First-principles data

1. monoclinic hafnium(IV) oxide (P21/c, monoclinic), (H_i–N_i) defect complex, spin state with total moment 1 μB for defect charge +3 and 0 μB for defect charge +2, metastable form of the defect at charge +2: DD-r2SCAN (remark: the pair isn't bound at some charges) mass-weighted displacement ΔQ between the charge states (+3/+2) 3.52 amu^½ Å, largest displacement of an atom between the charge states (+3/+2) 0.40 Å